{"compound": "non-crystalline In-Zn oxide of metal composition In:Zn = 2:1", "system": "O atom (neighbours Zn at 1.96 Å (which has 4 O), Zn at 2.00 Å (5 O), In at 2.14 Å (4 O), In at 2.42 Å (6 O)), pristine structure from quench run 7", "method": "LAK ΔSCF on r2SCAN geometries", "remark": "not checked against measurements; a learned potential made the glass", "O 1s chemical shift in binding energy, referenced to the average of all O sites in the defect-free film [eV]": -0.01}
{"compound": "amorphous In-Ga-Zn-O (In:Ga:Zn = 2:1:3)", "system": "O atom (of a hydroxyl; neighbours Ga at 1.87 Å (which has 4 O), In at 2.17 Å (5 O); H at 0.996 Å; 1.0 Å from the defect) at an O vacancy holding two H (charge +2; as one H on metal and a hydroxyl; the missing O was bonded to 1 Ga and 3 Zn; nearest metals Zn at 1.9 Å, Zn at 2.0 Å, Zn at 2.3 Å, Ga at 3.1 Å and Zn at 3.4 Å)", "method": "LAK ΔSCF on r2SCAN geometries", "remark": "a learned potential made the glass; without the cell's charged background, about 0.2 eV higher per unit of positive charge", "O 1s chemical shift in binding energy, referenced to the average of all O sites in the defect-free film [eV]": 1.90}
{"compound": "non-crystalline In-Zn oxide of metal composition In:Zn = 1:1", "system": "O atom (neighbours Zn at 1.92 Å (which has 4 O), Zn at 2.07 Å (4 O), In at 2.11 Å (5 O), In at 2.43 Å (5 O); 2.37 Å from the defect) at interstitial H (charge -1; as H on metal; nearest metals In at 1.8 Å, In at 1.9 Å, Zn at 2.9 Å, Zn at 3.0 Å and Zn at 3.2 Å)", "method": "r2SCAN ΔSCF", "remark": "not checked against measurements; a learned potential made the glass; usually not the lowest form at this charge; without the cell's charged background, about 0.2 eV higher per unit of positive charge", "O 1s chemical shift in binding energy, referenced to the average of all O sites in the defect-free film [eV]": -0.07}
{"compound": "amorphous Ga2O3", "system": "O atom (neighbours Ga at 1.82 Å (which has 4 O), Ga at 1.86 Å (4 O), Ga at 1.95 Å (6 O); 3.97 Å from the defect) at interstitial H (charge -1; as H on metal; nearest metals Ga at 1.5 Å, Ga at 2.5 Å, Ga at 2.8 Å, Ga at 3.2 Å and Ga at 3.4 Å)", "method": "r2SCAN ΔSCF", "remark": "not checked against measurements; a learned potential made the glass; usually not the lowest form at this charge; without the cell's charged background, about 0.2 eV higher per unit of positive charge", "O 1s chemical shift in binding energy, referenced to the average of all O sites in the defect-free film [eV]": -0.56}
{"compound": "SiO2 on Si(001) under 1.5% biaxial tension", "system": "O atom (bonded to 2 Si at 1.62 to 1.69 Å with an angle of 154°; 2.2 Å from the defect's centre; 1.9 Å into the Si from the interface) at a Si vacancy (charge -1; spin moment 1 μB; 2.1 Å into the Si from the interface) in a stack", "method": "r2SCAN ΔSCF on HSE06 geometries", "remark": "atoms' shifts narrowly missed their lab check; one small model of the interface; the mean of any spin-split line; atoms move off their sites; includes this model's interface dipole", "O 1s binding energy shift relative to the average inside the defect-free amorphous SiO2 [eV]": -2.41}
{"compound": "fluorinated anatase TiO2(101) bearing F at 5.2 terminal and 5.2 bridging sites per nm²", "system": "O atom (bonded to H and C, and to Ti of the surface; donating an H bond to F) of intact adsorbed iPrOH, surface coverage 0.86 nm⁻²", "method": "r2SCAN ΔSCF on r2SCAN+rVV10 geometries", "remark": "not checked against measurements", "O 1s binding energy shift referenced to the O bonded to H and C in gas-phase isopropyl alcohol [eV]": 0.93, "initial-state part of the O 1s shift (relative to O bonded to H and C in gaseous iPrOH) [eV]": 3.07, "final-state (screening) part of the O 1s shift (relative to O bonded to H and C in gaseous iPrOH) [eV]": -2.14}
{"compound": "monoclinic zirconium dioxide", "system": "complex of Y substituting for Zr and La substituting for Zr (Y_Zr–La_Zr), charge 0, atom: O with 2 Zr at 2.00 to 2.12 Å and 1 La at 2.23 Å, 2.2 Å from the defect", "method": "PBEsol ΔSCF on r2SCAN geometries", "remark": "such values missed their lab check", "O 1s core-level shift relative to the same site in the perfect crystal [eV]": -0.26, "O 1s binding energy minus its site-averaged value in the defect-free lattice [eV]": -0.48}
{"compound": "amorphous InGaZnO4 (cooled at 3 K/ps)", "system": "random atom, defect-free", "method": "HSE06 ΔSCF on r2SCAN geometries", "remark": "not checked against measurements; a learned potential made the glass", "mean O 1s core-level binding-energy shift over the 5 sites bonded to 2 In, 1 Ga and 1 Zn (relative to the O mean in the defect-free film) [eV]": -0.12, "average O 1s BE shift for the 3 sites with 2 In and 2 Zn nearest neighbors (vs. the O mean in the defect-free film) [eV]": -0.42, "average O 1s BE shift for the 3 sites with 3 In and 1 Zn nearest neighbors (vs. the O mean in the defect-free film) [eV]": -0.19}
{"compound": "amorphous HfO2 on amorphous Al2O3", "system": "O atom (bonded to 1 H at 1.02 Å and 2 Al at 1.77 to 1.83 Å; bonded to the added H; 4.1 Å into the amorphous Al2O3 from the interface) at interstitial H (charge +1; 4.9 Å into the amorphous Al2O3 from the interface) in a stack", "method": "HSE06 ΔSCF", "remark": "atoms' shifts narrowly missed their lab check; one small model of the interface", "O 1s binding energy shift with respect to the same atom without the defect [eV]": 1.49}
{"compound": "amorphous In-Ga-Zn-O (In:Ga:Zn = 3:2:1)", "system": "O atom (neighbours Ga at 1.88 Å (which has 4 O), Ga at 2.02 Å (5 O), In at 2.29 Å (5 O), In at 2.39 Å (6 O)), pristine structure from quench run 4", "method": "LAK ΔSCF on r2SCAN geometries", "remark": "not checked against measurements; a learned potential made the glass", "O 1s chemical shift in binding energy, referenced to the average of all O sites in the defect-free film [eV]": 0.36}
{"compound": "amorphous-SiO2/β-Ga2O3(001) stack", "system": "O atom (bonded to 2 Si at 1.62 to 1.63 Å with an angle of 130°; 6.2 Å into the amorphous SiO2 from the interface) in a stack", "method": "PBEsol ΔSCF on HSE06 geometries", "remark": "atoms' shifts narrowly missed their lab check; one small model of the interface; includes this model's interface dipole", "O 1s core-level shift (CLS) referenced to the mean binding energy within the β-phase Ga2O3 [eV]": 0.82, "initial-state part of the O 1s shift (relative to the mean line inside the β-Ga2O3) [eV]": -0.64, "final-state (screening) part of the O 1s shift (relative to the mean line inside the β-Ga2O3) [eV]": 1.46}
{"compound": "HZO", "space_group": "Pc, monoclinic", "system": "Ag substituting for Hf (Ag_Hf), polar orthorhombic phase, Hf and Zr in alternate (001) planes, charge -1, atom: O with 2 Zr at 2.06 to 2.17 Å, 1 Hf at 2.09 Å and 1 Ag at 2.58 Å, 2.6 Å from the defect", "method": "PBEsol ΔSCF on r2SCAN geometries", "remark": "such values missed their lab check", "O 1s core-level shift relative to the same site in the perfect crystal [eV]": -0.78, "O 1s binding energy minus its site-averaged value in the defect-free lattice [eV]": -0.55}
{"compound": "β-Si3N4(0001) (6.0 NH2/nm², 6.0 NH/nm²)", "system": "O atom (in a molecule with no bond to the surface; bonded to C and Si; accepting an H bond from N; one of 3 alike) of intact adsorbed SiPh(OMe)3, surface coverage 0.67 nm⁻²", "method": "PBEsol ΔSCF on r2SCAN+rVV10 geometries", "remark": "not checked against measurements", "core-level O 1s binding-energy shift (relative to O bonded to C and Si in gaseous SiPh(OMe)3) [eV]": -0.78}
{"compound": "pristine Cu2O(111)", "system": "O atom (in CH3O3S; bonded to S; one of 2 alike) of reacted MeSO3H (split into CH3O3S (on Cu) and H (on O)), surface coverage 0.81 nm⁻²", "method": "HSE06 ΔSCF on r2SCAN+rVV10 geometries", "remark": "not checked against measurements; another termination may be more stable; the surface is metastable, as it has a lower form; includes a rearrangement of the slab; other products may be lower", "core-level shift (CLS) of O 1s with respect to O bound to S in the free methanesulfonic acid molecule [eV]": -1.81}
{"compound": "Hf0.5Zr0.5O2/SiO2 bilayer on (001) silicon", "system": "O atom (bonded to 2 Si at 1.64 to 1.67 Å with an angle of 141°; 3.4 Å from the defect's centre; 1.0 Å into the amorphous SiO2 from the Si/SiO2 interface at the channel's upper face) at a Si dangling bond (backed by three Si) (charge 0; spin moment 1 μB; 0.6 Å into the Si from the Si/SiO2 interface at the channel's upper face) in a stack", "method": "r2SCAN ΔSCF on HSE06 geometries", "remark": "atoms' shifts narrowly missed their lab check; one small model of the interface; the mean of any spin-split line", "O 1s binding energy shift with respect to the same atom without the defect [eV]": -0.02}
{"compound": "non-crystalline In-Ga oxide of metal composition In:Ga = 1:5", "system": "O atom (neighbours Ga at 1.90 Å (which has 4 O), Ga at 1.98 Å (4 O), Ga at 2.01 Å (4 O); 1.87 Å from the defect) at an O vacancy (charge +2; the missing O was bonded to 3 Ga; nearest metals Ga at 1.8 Å, Ga at 1.9 Å, Ga at 3.3 Å, Ga at 3.5 Å and Ga at 3.6 Å)", "method": "LAK ΔSCF on r2SCAN geometries", "remark": "not checked against measurements; a learned potential made the glass; includes a lasting rearrangement of the glass; without the cell's charged background, about 0.2 eV higher per unit of positive charge", "O 1s chemical shift in binding energy, referenced to the average of all O sites in the defect-free film [eV]": 0.91}